First-principles data

DFT (r2SCAN) run on YRhPtSi (Cmcm) finished: atomic volume = 18 A^3/atom